DFT results

| crystal | space group | case | functional | remark | result |
|---|---|---|---|---|---|
| rhombohedral hafnium zirconium niobium nitride Hf2Zr2NbN5 | R3m | -4.5% biaxial strain in (0001), no Poisson relaxation | DFT (PBE) | - | avg. NN distance r_NN 2.192 Å; shortest center-to-vertex distance in the N coordination polyhedron 2.173 Å; first-shell N bond distance (max.) 2.238 Å |
| orthorhombic bismuth oxide Bi2O3 | Fdd2 | biaxially strained by -1% in the (010) plane | DFT (PBEsol) | doubtful | avg. NN distance r_NN 2.227 Å; shortest center-to-vertex distance in the O coordination polyhedron 2.222 Å |
| monoclinic Fe-Co compound FeCo5 | Cm | under +1.8% shear between [001] and [010] | DFT (PBEsol) | - | avg. NN distance r_NN 2.424 Å; shortest center-to-vertex distance in the Fe coordination polyhedron 2.438 Å; first-shell Fe bond distance (max.) 2.497 Å |
| orthorhombic Mo-Ru-Co compound Mo2Ru5Co | Amm2 | +2% biaxial strain in (010), no Poisson relaxation | DFT (PBE) | - | avg. NN distance r_NN 2.688 Å; shortest center-to-vertex distance in the Ru coordination polyhedron 2.655 Å; first-shell Ru bond distance (max.) 2.834 Å |
| trigonal gold strontium tin oxide Au2SrSnO4 | P-3m1 | - | DFT-LDA | doubtful | avg. NN distance r_NN 2.055 Å; unit-cell edge length a 3.505 Å; c-axis lattice parameter 12.30 Å |
| trigonal indium gallium sulfide InGa3S4 | P3m1 | at the lattice parameters of InGa3Se4 | r²SCAN+D3(BJ) | - | avg. NN distance r_NN 2.433 Å; average S-site bond length (3 nearest neighbors) 2.433 Å |
| hexagonal Ga2SeS | P63mc | +1.5% biaxial strain in (0001), no Poisson relaxation | PBE+D3(BJ) | - | avg. NN distance r_NN 2.423 Å; shortest center-to-vertex distance in the Se coordination polyhedron 2.465 Å; first-shell Se bond distance (max.) 2.465 Å |
| MoSeTe | - | atomically thin sheet, uniaxial strain of +1.5% in the sheet plane, transverse to the shortest primitive vector | DFT (PBE) | - | avg. NN distance r_NN 2.615 Å; z_max − z_min of the atomic positions 3.468 Å; shortest center-to-vertex distance in the Mo coordination polyhedron 2.560 Å; first-shell Mo bond distance (max.) 2.735 Å; resulting in-plane strain in the transverse direction -0.316 % |
| tetragonal calcium cobalt germanide CaCo2Ge2 | I4/mmm | at the lattice parameters of YCo2Ge2 | DFT (PBEsol) | - | avg. NN distance r_NN 2.444 Å; average Ca-site bond length (16 nearest neighbors) 3.112 Å |
| HfPbPBr | - | atomically thin sheet | DFT (PBEsol) | - | avg. NN distance r_NN 2.637 Å; z_max − z_min of the atomic positions 7.359 Å; unit-cell edge length a 3.551 Å; unit-cell parameter b 6.054 Å; average Hf-site bond length (5 nearest neighbors) 2.644 Å |
| A-type La2O3 | - | uniaxial [0001] strain of +2%, laterally clamped | DFT (PBE) | - | avg. NN distance r_NN 2.450 Å; shortest center-to-vertex distance in the O coordination polyhedron 2.371 Å; first-shell O bond distance (max.) 2.762 Å |
| gamma-Si3N4 | Fd-3m | under +5.4% shear between [001] and [110] | DFT (PBE) | - | avg. NN distance r_NN 1.811 Å; shortest center-to-vertex distance in the N coordination polyhedron 1.753 Å; first-shell N bond distance (max.) 1.897 Å |
| copper telluride CuTe | - | atomically thin sheet, +1.5% in-plane biaxial strain | DFT (PBE) | - | avg. NN distance r_NN 2.623 Å; z_max − z_min of the atomic positions 3.780 Å; shortest center-to-vertex distance in the Te coordination polyhedron 2.623 Å; first-shell Te bond distance (max.) 2.711 Å |
| monoclinic Pt3PdGeSi3 | Pm | +1.6% biaxial strain in (001), no Poisson relaxation | DFT (PBE) | - | avg. NN distance r_NN 2.464 Å; shortest center-to-vertex distance in the Si coordination polyhedron 2.431 Å; first-shell Si bond distance (max.) 3.012 Å |
| ScAl2 | Fd-3m | on the lattice of ScCo2 | DFT (PBEsol) | - | avg. NN distance r_NN 2.533 Å; average Al-site bond length (6 nearest neighbors) 2.395 Å |
| trigonal CdZn2S2Se | P3m1 | +2.4% biaxial strain in (0001), no Poisson relaxation | DFT (PBEsol) | - | avg. NN distance r_NN 2.420 Å; shortest center-to-vertex distance in the S coordination polyhedron 2.342 Å; first-shell S bond distance (max.) 2.532 Å |
| tetragonal tungsten oxide WO3 | P-421m | - | r2SCAN meta-GGA | doubtful | avg. NN distance r_NN 1.783 Å; smallest separation between any tungsten atom and another atom 1.759 Å |
| monoclinic Sn2Ge2SSe3 | Pm | +2.4% biaxial strain in (001), no Poisson relaxation | rev-vdW-DF2 | - | avg. NN distance r_NN 2.645 Å; shortest center-to-vertex distance in the S coordination polyhedron 2.421 Å; first-shell S bond distance (max.) 2.556 Å |
| PtNiSi2 | Pmc21 | +3% shear strain between [100] and [010] | DFT (PBEsol) | - | avg. NN distance r_NN 2.312 Å; shortest center-to-vertex distance in the Si coordination polyhedron 2.285 Å; first-shell Si bond distance (max.) 2.787 Å |
| tetragonal calcium titanium oxide CaTiO3 | I4/mcm | at the lattice parameters of SrTiO3 | DFT (PBE) | - | avg. NN distance r_NN 2.096 Å; average Ca-site bond length (12 nearest neighbors) 2.796 Å |
| YAl5N6 | P-3m1 | on the lattice of YGa5N6 | r2SCAN meta-GGA | - | avg. NN distance r_NN 2.154 Å; average Al-site bond length (6 nearest neighbors) 2.141 Å |
| tetragonal Ru-In compound RuIn3 | P42/mnm | +3.6% biaxial strain in (001), no Poisson relaxation | r2SCAN meta-GGA | - | avg. NN distance r_NN 2.744 Å; shortest center-to-vertex distance in the Ru coordination polyhedron 2.744 Å; first-shell Ru bond distance (max.) 3.253 Å |
| CoNi2Al3 | P4/mmm | +4.5% shear strain between [100] and [001] | DFT (PBEsol) | - | avg. NN distance r_NN 2.433 Å; shortest center-to-vertex distance in the Ni coordination polyhedron 2.438 Å; first-shell Ni bond distance (max.) 2.523 Å |
| hexagonal Ba-Pd compound BaPd5 | P6/mmm | under +2.25% shear between [11-20] and [1-100] | DFT-LDA | - | avg. NN distance r_NN 2.730 Å; shortest center-to-vertex distance in the Pd coordination polyhedron 2.647 Å; first-shell Pd bond distance (max.) 2.744 Å |